- Al3Ti in I4/mmm, free-standing 0.69 nm thick (112) film, D022 structure, 3 atomic layers, 300 K, current along [11-1]: RPBE on rescaled r²SCAN geometries (remark: not checked against measurements; functionals differ widely on its moments) ballistic Landauer conductance per unit width at μ − EF = -0.2 eV 3.99 G₀/nm, ballistic Landauer conductance per unit width at μ − EF = -0.1 eV 4.02 G₀/nm, ballistic Landauer conductance per unit width at μ − EF = +0.1 eV 4.25 G₀/nm, ballistic Landauer conductance per unit width at μ − EF = +0.2 eV 3.58 G₀/nm
- Mo in Im-3m, free-standing 0.73 nm thick (111) film, 8 atomic layers, with 5.8 F atoms/nm² adsorbed in an ordered layer on the top face, 300 K, current along [1-21]: PBEsol on rescaled r²SCAN geometries (remark: not checked against measurements) ballistic Landauer conductance per unit width at μ − EF = -0.2 eV 5.52 G₀/nm, ballistic Landauer conductance per unit width at μ − EF = -0.1 eV 6.21 G₀/nm, ballistic Landauer conductance per unit width at μ − EF = +0.1 eV 5.26 G₀/nm, ballistic Landauer conductance per unit width at μ − EF = +0.2 eV 3.38 G₀/nm
- Si2Ti in Fddd, freestanding 0.64 nm thick membrane with (001) surface orientation, made, with a the shortest axis and c the longest, 3 atomic layers, with 5.1 Cl atoms/nm² adsorbed in an ordered layer on the top face, 300 K, current along [100]: DFT-r2SCAN (remark: not checked against measurements) ballistic Landauer conductance per unit width at μ − EF = -0.2 eV 3.01 G₀/nm, ballistic Landauer conductance per unit width at μ − EF = -0.1 eV 3.81 G₀/nm, ballistic Landauer conductance per unit width at μ − EF = +0.1 eV 4.89 G₀/nm, ballistic Landauer conductance per unit width at μ − EF = +0.2 eV 5.23 G₀/nm
- W in Im-3m, freestanding 0.67 nm thick membrane with (110) surface orientation, made, 3 atomic layers, with 7 F atoms/nm² adsorbed in an ordered layer on the top face, 300 K, current along [001]: RPBE on rescaled r²SCAN geometries (remark: not checked against measurements) conductance per unit width in the ballistic limit 8.59 G₀/nm, ballistic conductance per unit cross-sectional area 0.981 ×10¹⁵ S/m², ballistic conductance per area normalized to the bulk value 1.09, ratio of electrical conductivity to that of the bulk for a common constant relaxation time 0.791, ballistic conductance ratio G/G_clean (same crystallographic direction) 0.751
- AlIr in Pm-3m, freestanding 0.43 nm thick membrane with (111) surface orientation, made, 5 atomic layers, both faces Al-terminated, 300 K, current along [1-21]: PBEsol + non-self-consistent spin-orbit coupling on rescaled r²SCAN geometries (remark: not checked against measurements; very sensitive to the Fermi level) ballistic Landauer conductance per unit width at μ − EF = -0.2 eV 4.88 G₀/nm, ballistic Landauer conductance per unit width at μ − EF = -0.1 eV 4.65 G₀/nm, ballistic Landauer conductance per unit width at μ − EF = +0.1 eV 1.85 G₀/nm, ballistic Landauer conductance per unit width at μ − EF = +0.2 eV 1.64 G₀/nm
- NiSi in Pnma, free-standing 0.77 nm thick (100) film, 12 atomic layers, both faces Si-terminated and cut 0.87 Å above the next Ni layer, 300 K, current along [001]: PBEsol on rescaled r²SCAN geometries (remark: not checked against measurements) ballistic Landauer conductance per unit width at μ − EF = -0.2 eV 5.22 G₀/nm, ballistic Landauer conductance per unit width at μ − EF = -0.1 eV 4.82 G₀/nm, ballistic Landauer conductance per unit width at μ − EF = +0.1 eV 4.13 G₀/nm, ballistic Landauer conductance per unit width at μ − EF = +0.2 eV 4.46 G₀/nm
- AlNi in Pm-3m, freestanding 0.43 nm thick membrane with (100) surface orientation, made, 3 atomic layers, both faces Al-terminated, 300 K, current along [011]: PBEsol on rescaled r²SCAN geometries (remark: not checked against measurements) ballistic Landauer conductance per unit width at μ − EF = -0.2 eV 7.09 G₀/nm, ballistic Landauer conductance per unit width at μ − EF = -0.1 eV 7.96 G₀/nm, ballistic Landauer conductance per unit width at μ − EF = +0.1 eV 8.66 G₀/nm, ballistic Landauer conductance per unit width at μ − EF = +0.2 eV 8.72 G₀/nm
- NiSi2 in Fm-3m, free-standing 1.24 nm thick (111) film, 12 atomic layers, both faces Si-terminated and cut 0.78 Å above the next Ni layer, 300 K, current along [10-1]: RPBE on rescaled r²SCAN geometries (remark: not checked against measurements) ballistic Landauer conductance per unit width at μ − EF = -0.2 eV 6.36 G₀/nm, ballistic Landauer conductance per unit width at μ − EF = -0.1 eV 7.00 G₀/nm, ballistic Landauer conductance per unit width at μ − EF = +0.1 eV 9.80 G₀/nm, ballistic Landauer conductance per unit width at μ − EF = +0.2 eV 9.89 G₀/nm
- Al in Fm-3m, freestanding 1.2 nm thick membrane with (100) surface orientation, made, 6 atomic layers, 300 K, current along [001]: DFT-r2SCAN (remark: not checked against measurements) conductance per unit width in the ballistic limit 21.9 G₀/nm, ballistic conductance per unit cross-sectional area 1.42 ×10¹⁵ S/m², ballistic conductance per area normalized to the bulk value 0.963, ratio of electrical conductivity to that of the bulk for a common constant relaxation time 0.920
- NbAs in I41md, free-standing 0.59 nm thick (001) film, 4 atomic layers, unlike faces with the top one Nb-terminated, with 8.3 Cl atoms/nm² adsorbed in an ordered layer on the top face, 300 K, current along the more conductive in-plane <100> axis: PBEsol + non-self-consistent spin-orbit coupling on rescaled r²SCAN geometries (remark: not checked against measurements) ballistic Landauer conductance per unit width at μ − EF = -0.2 eV 6.02 G₀/nm, ballistic Landauer conductance per unit width at μ − EF = -0.1 eV 6.13 G₀/nm, ballistic Landauer conductance per unit width at μ − EF = +0.1 eV 5.32 G₀/nm, ballistic Landauer conductance per unit width at μ − EF = +0.2 eV 3.82 G₀/nm
- NTa in P-6m2, freestanding 0.43 nm thick membrane with (0001) surface orientation, made, 3 atomic layers, both faces Ta-terminated, 300 K, current along [1-100]: PBEsol + non-self-consistent spin-orbit coupling on rescaled r²SCAN geometries (remark: not checked against measurements; functionals differ widely on its moments) conductance per unit width in the ballistic limit 8.34 G₀/nm, ballistic conductance per unit cross-sectional area 1.50 ×10¹⁵ S/m², ballistic conductance per area normalized to the bulk value 79.2, ratio of electrical conductivity to that of the bulk for a common constant relaxation time 66.3
- MoP in P-6m2, freestanding 1.11 nm thick membrane with (0001) surface orientation, made, 7 atomic layers, both faces Mo-terminated, with 5.5 H atoms/nm² adsorbed in an ordered layer on the top face, 300 K, current along [1-100]: DFT-r2SCAN (remark: not checked against measurements) ballistic Landauer conductance per unit width at μ − EF = -0.2 eV 9.48 G₀/nm, ballistic Landauer conductance per unit width at μ − EF = -0.1 eV 8.70 G₀/nm, ballistic Landauer conductance per unit width at μ − EF = +0.1 eV 8.38 G₀/nm, ballistic Landauer conductance per unit width at μ − EF = +0.2 eV 8.14 G₀/nm